Simulation summary

Y6InTe5 (space group C2/m, No. 12)
functional: r²SCAN+rVV10
density of states at the Fermi level: 0.42 per eV per atom

RbCoOs2O8 (space group C2/m, No. 12)
functional: r²SCAN+U
density of states at the Fermi level: 0.35 per eV per atom

Cu3Au3Ga (space group P63/m, No. 176)
functional: DFT-r2SCAN
density of states at the Fermi level: 0.26 per eV per atom

SrYSn6 (space group P4/mmm, No. 123)
functional: DFT-r2SCAN
density of states at the Fermi level: 0.40 per eV per atom